Simulation summary

| Compound | Symmetry | Case | Theory | Remark | Isotropic ¹⁷⁷Hf hyperfine coupling a [MHz] | Axial ¹⁷⁷Hf hyperfine coupling b (A∥ = a + 2b) [MHz] |
|---|---|---|---|---|---|---|
| HZO | #7 | scandium–nitrogen complex (ScHf–NO), polar orthorhombic phase, Hf and Zr in alternate (001) planes, charge +3, spin 1/2, on the O site with 2 Hf and 1 Zr at a mean 2.11 Å, about C1 symmetry, nucleus: Hf with 6 O at 2.05 to 2.23 Å and 1 N at 2.30 Å, 2.3 Å from the atom with the most spin | DD-PBE0 on HSE06 geometries | the isotropic part lacks core polarization | -8.08 | 0.80 |